When manganese gallium silicide (Mn3Ga2Si) (Cmmm) is calculated with PBEsol, the magnetic moment is 1.07 μB per atom.

When strontium magnesium phosphide (SrMg5P4) (P-3m1) (+1.5% shear strain between [11-20] and [0001]) is calculated with r²SCAN, the strain energy per atom is 0.561 meV/atom and the shear stress component is 0.565 GPa.

When the Ti-W-Al compound TiWAl10 (P312) is calculated with PBEsol (remark: without LO-TO splitting), the highest phonon wavenumber at q = 0 (without LO–TO splitting) is 387 1/cm.

When bismuth selenobromide (P21/m) is calculated with PBE0, the absorption edge at α = 10 μm⁻¹ is 3.752 eV, the reflectivity at 589 nm is 22.85 %, the refractive index n (λ = 589 nm) is 2.832, the Im(ñ) at 589 nm is 0.000, the refractive index n (λ = 193 nm) is 1.510 and the Im(ñ) at 193 nm is 2.848.